Calculated properties

MnFe3Ge2 in Amm2 / r²SCAN / energy of formation -0.05 eV per atom